Computed values

Within r²SCAN, gamma-titanium monoaluminide (uniaxial strain ∥ [001]: -1%) is found to have a mean transverse strain of 0.294 %.
Within PBEsol, stannite-type copper manganese tin sulfide (uniaxial strain ∥ [001]: +0.5%) is found to have a mean transverse strain of -0.194 %.
Within r²SCAN, ZrTi2N3 in I4/mmm (-2.25% uniaxial strain along [110]) is found to have a mean transverse strain of 0.478 %.
Within r²SCAN, Mo2CrNbC2N2 in P-3m1, trigonal (uniaxial strain ∥ [11-20]: +1.5%) is found to have a mean transverse strain of -0.341 %.
Within r²SCAN, Al3Pt2 in P-3m1, trigonal (uniaxial strain ∥ [0001]: +1.2%) is found to have a mean transverse strain of -0.313 %.
Sn3ZrS7Te in P3m1, trigonal (uniaxial strain ∥ [1-100]: +1.6%) was studied in r2SCAN+rVV10, where its mean transverse strain equals -0.433 %.
NbTaSi3C5 in P3m1, trigonal (uniaxial strain ∥ [1-100]: +2%) was studied in r²SCAN, where its mean transverse strain equals -0.406 %.
Within r²SCAN, D019 SnTi3 (uniaxial strain ∥ [0001]: -0.75%) is found to have a mean transverse strain of 0.189 %.
NbZr2Si2 in P4/mbm, tetragonal (uniaxial strain ∥ [110]: -2.4%) was studied in r²SCAN, where its mean transverse strain equals 0.662 %.
Within HSE06+D3, orthorhombic silicon(IV) sulfide (uniaxial strain ∥ [001]: +1%) is found to have a mean transverse strain of -0.092 %.
Within r²SCAN, In3GaSb4 in I-42m (+1% uniaxial strain along [110]) is found to have a mean transverse strain of -0.244 %.
Hf2Sc3N4 in R-3m, rhombohedral (uniaxial strain ∥ [0001]: -0.5%) was studied in r²SCAN, where its mean transverse strain equals 0.075 %.
magnesium carbodiimide in R-3m, rhombohedral (uniaxial strain ∥ [0001]: -1%) was studied in HSE06, where its mean transverse strain equals 0.310 %.
Within r²SCAN, Ti5Pb3 in P63/mcm (-1.2% uniaxial strain along [0001]) is found to have a mean transverse strain of 0.203 %.
AlNaSe2 in I-42d, tetragonal (uniaxial strain ∥ [110]: -1.6%) was studied in HSE06, where its mean transverse strain equals 0.734 %.
Within r²SCAN, Al4B3P3As4 in R3m (+1.5% uniaxial strain along [0001]) is found to have a mean transverse strain of -0.300 %.
Within r²SCAN, layered perovskite Sr2MoO4 in I4/mmm (+2% uniaxial strain along [001]) is found to have a mean transverse strain of -0.397 %.
Al2Ru in I4/mmm, tetragonal (uniaxial strain ∥ [001]: +1%) was studied in r²SCAN, where its mean transverse strain equals -0.264 %.
Ru7V6 in R-3m, rhombohedral (uniaxial strain ∥ [0001]: +1.5%) was studied in r²SCAN, where its mean transverse strain equals -0.520 %.
Within PBEsol, Co2IrTi3 in P-3m1, trigonal (uniaxial strain ∥ [1-100]: +2%) is found to have a mean transverse strain of -0.694 %.
Within PBEsol, LiIO3 in P63 (+2% uniaxial strain along [0001]) is found to have a mean transverse strain of -0.176 %.
Within r²SCAN, Cu4Y2As5 in I4/mmm, tetragonal (uniaxial strain ∥ [110]: +1.6%) is found to have a mean transverse strain of -0.511 %.
Within PBEsol, ZnMg7 in P-6m2, hexagonal (uniaxial strain ∥ [1-100]: -1%) is found to have a mean transverse strain of 0.223 %.
ferroelectric lithium metatantalate in R3c, rhombohedral (uniaxial strain ∥ [1-100]: +1%) was studied in HSE06, where its mean transverse strain equals -0.181 %.